DFT results

Task: estimate the BLYP result for Bi$_3$RuFe$_2$O$_9$ (space group C2/m).
Answer: density of states N(E) averaged over approximately E$_F$ ± 0.4 eV 0.643 states/eV per atom, electron spin polarization in an energy window around E$_F$ -31.64 % and highest spin magnetic moment among all atomic sites 3.316 μ_B

Q: What does DFT-PBEsol give for Ti$_5$Co$_6$Ni (space group Immm) ([010]–[100] shear strain: +2.25%)?
A: The density of states N(E) averaged over approximately E$_F$ ± 0.4 eV is 0.807 states/eV per atom, the energy relative to the unstrained structure is 1.372 meV per atom and the shearing stress is 1.614 GPa.

Task: estimate the DFT-HSE06 result for SrMoO3 (space group Imma) (-0.8% biaxial strain in the (001) plane) (remark: doubtful).
Answer: density of states N(E) averaged over approximately E$_F$ ± 0.4 eV 0.301 states/eV per atom, energy relative to the unstrained structure 1.642 meV per atom and average in-plane normal stress (+ tensile, − compressive) -2.667 GPa

Q: What does DFT-r2SCAN give for Ta$_3$MnO$_8$ (space group Cm) (in the V$_3$MnO$_8$ lattice)?
A: The density of states N(E) averaged over approximately E$_F$ ± 0.4 eV is 0.142 states/eV per atom, the electron spin polarization in an energy window around E$_F$ is -63.39 % and the highest spin magnetic moment among all atomic sites is 3.694 μ_B.

Q: What does DFT-r2SCAN give for cubic MgTi$_2$O$_4$ (-3.6% (111) biaxial strain, out-of-plane dimension fixed)?
A: The density of states N(E) averaged over approximately E$_F$ ± 0.4 eV is 0.529 states/eV per atom, the energy relative to the unstrained structure is 40.56 meV per atom and the average in-plane normal stress (+ tensile, − compressive) is -17.45 GPa.

Task: estimate the DFT-PBEsol result for Y2Ru3RhB4C2 (space group C222) (remark: doubtful: the average over energy may be far from the value at the Fermi level itself, and can even change the other way).
Answer: density of states N(E) averaged over approximately E$_F$ ± 0.4 eV 0.682 states/eV per atom

Q: What does DFT-PBEsol give for Lu$_4$Sb$_2$BiAs (space group R$\bar{3}$m) (R$\bar{3}$m-ordered, unlike-pair fraction 20%)?
A: The density of states N(E) averaged over approximately E$_F$ ± 0.4 eV is 0.178 states/eV per atom and the energy relative to the R$\bar{3}$m ordering with 40% unlike pairs is 1.232 meV per atom.

Task: estimate the DFT-r2SCAN result for Ta16AlGa (space group C2/m) (at 2.5 GPa).
Answer: density of states N(E) averaged over approximately E$_F$ ± 0.4 eV 0.905 states/eV per atom

Q: What does vdW-DF3-opt2 give for BaTa$_4$C$_6$ (space group P4/mmm) (in the BaTa$_4$O$_6$ lattice)?
A: The density of states N(E) averaged over approximately E$_F$ ± 0.4 eV is 0.543 states/eV per atom.

Q: What does DFT-r2SCAN give for Nb$_{11}$Ru (space group Immm) (+3% axial strain in the [010] direction)?
A: The density of states N(E) averaged over approximately E$_F$ ± 0.4 eV is 1.087 states/eV per atom, the energy relative to the unstrained structure is 9.672 meV per atom and the uniaxial stress (tension positive) is 5.874 GPa.

Q: What does DFT-r2SCAN give for Ni$_6$PtGe$_4$ (space group P3m1)?
A: The density of states N(E) averaged over approximately E$_F$ ± 0.4 eV is 0.551 states/eV per atom.

Task: estimate the r²SCAN+SOC result for Nb4Co3Ni3Cu2 (space group Pm) (+0.8% biaxial strain in the (001) plane).
Answer: density of states N(E) averaged over approximately E$_F$ ± 0.4 eV 1.200 states/eV per atom

Task: estimate the DFT-PBEsol result for Sn$_2$CdTe$_3$ (space group C2/c).
Answer: density of states N(E) averaged over approximately E$_F$ ± 0.4 eV 0.214 states/eV per atom

Task: estimate the DFT-PBEsol result for Sn$_3$PtNi$_{12}$ (space group P4/mmm).
Answer: density of states N(E) averaged over approximately E$_F$ ± 0.4 eV 1.155 states/eV per atom, electron spin polarization in an energy window around E$_F$ -9.38 % and highest spin magnetic moment among all atomic sites 0.234 μ_B

Q: What does mBEEF give for TlInZn2Bi2 (space group Cm)?
A: The density of states N(E) averaged over approximately E$_F$ ± 0.4 eV is 0.396 states/eV per atom.

Task: estimate the DFT-PBEsol result for TiAu$_4$ (space group Pnma) (under biaxial strain of -0.75% in the (001) plane).
Answer: density of states N(E) averaged over approximately E$_F$ ± 0.4 eV 0.435 states/eV per atom, energy relative to the unstrained structure 1.675 meV per atom and average in-plane normal stress (+ tensile, − compressive) -2.126 GPa

Task: estimate the DFT-r2SCAN result for NbNiGe (space group Pnma) (under biaxial strain of +2% in the (001) plane).
Answer: density of states N(E) averaged over approximately E$_F$ ± 0.4 eV 0.584 states/eV per atom, energy relative to the unstrained structure 11.23 meV per atom and average in-plane normal stress (+ tensile, − compressive) 6.304 GPa

Task: estimate the r²SCAN+rVV10 result for TiMo$_3$S$_2$Te$_6$ (space group P3m1) (under an applied pressure of 3 GPa).
Answer: density of states N(E) averaged over approximately E$_F$ ± 0.4 eV 0.288 states/eV per atom

Q: What does DFT-PBEsol give for Ta$_3$Nb$_4$Rh$_6$ (space group R$\bar{3}$m)?
A: The density of states N(E) averaged over approximately E$_F$ ± 0.4 eV is 0.859 states/eV per atom.

Task: estimate the vdW-DF-cx result for V$_2$PtAuNi$_8$ (space group P$\bar{4}$m2).
Answer: density of states N(E) averaged over approximately E$_F$ ± 0.4 eV 1.024 states/eV per atom

Task: estimate the DFT (LDA) result for W3ReMn8 (space group P3m1).
Answer: density of states N(E) averaged over approximately E$_F$ ± 0.4 eV 1.152 states/eV per atom

Q: What does optB88-vdW give for Ni$_2$GeS$_4$ (space group Fd$\bar{3}$m) (under biaxial strain of -1.5% in the (001) plane)?
A: The density of states N(E) averaged over approximately E$_F$ ± 0.4 eV is 0.690 states/eV per atom.

Task: estimate the DFT-HSE06 result for La4PtSeS2 (space group Imma) (Imma order with 46% unlike pairs).
Answer: density of states N(E) averaged over approximately E$_F$ ± 0.4 eV 0.515 states/eV per atom

Task: estimate the DFT-HSE06 result for Zr3Co3Zn2Hg (space group Amm2) (-4.5% biaxial strain in the (001) plane, other dimensions held).
Answer: density of states N(E) averaged over approximately E$_F$ ± 0.4 eV 0.379 states/eV per atom, electron spin polarization in an energy window around E$_F$ 8.54 % and highest spin magnetic moment among all atomic sites 1.676 μ_B